DFT results

- surface reaction HCOOH(ads) → HCO(ads) + OH(ads) on N(CH3)2-covered Mo(321) (3.6 N(CH3)2 per nm²), 1.11 nm² surface supercell: RPBE//rev-vdW-DF2 (remark: any barrier to entering the layer is left out; only an estimate, as no saddle converged) apparent activation energy relative to the gas-phase reactant 0.02 eV
- the reaction RhCl(CO)2* → Rh(CO)2* + Cl* on Si-terminated MnP-type RhSi(011) (axes b < a < c) precovered with 12.6 Si per nm², 1.58 nm² cell: RPBE//rev-vdW-DF2 (remark: the saddle has no imaginary mode on a rigid slab; the search may have missed a lower arrangement of the layer; the saddle is mainly another motion than the bond's breaking) apparent activation energy relative to the gas-phase reactant -1.64 eV, transition-state destabilization relative to the clean surface, both energies referenced to the gas (positive = less stable) 0.30 eV
- dissociation of adsorbed N2H4 into adsorbed NH2NH and H on CO-precovered Ru(0001) (9.8 CO per nm²), 1.02 nm² surface supercell: rev-vdW-DF2 (remark: this method missed its lab check on clean surfaces' barriers; any barrier to entering the layer is left out) apparent activation energy relative to the gas-phase reactant -1.12 eV
- SiH2I–I bond-breaking step SiH2I2* → SiH2I* + I* on Si-terminated CoSi2(111) with 3.6 CO nm⁻² preadsorbed, 1.12 nm² surface supercell: rev-vdW-DF2 (remark: this method missed its lab check on clean surfaces' barriers; any barrier to entering the layer is left out) apparent activation energy relative to the gas-phase reactant -0.19 eV